Computed values

| Compound | Space group | System | Functional | Result |
|---|---|---|---|---|
| ordered Ge0.5Sn0.5S0.5Se0.5 | R3m | (11-20) surface plane, t_film = 8.0 Å | PET-MAD-S 1.6 (machine-learned potential) | surface energy σ 0.30 J/m2 |
| BaSrH3NSe6 | P-62c | - | r²SCAN | mass density 4.236 g/cm3; mean nearest-neighbour distance 1.903 Å; a-axis length 8.485 Å; c-axis lattice parameter 9.001 Å; average distance between Ba and its 15 nearest neighbours 3.514 Å; average distance between Sr and its 15 nearest neighbours 3.504 Å |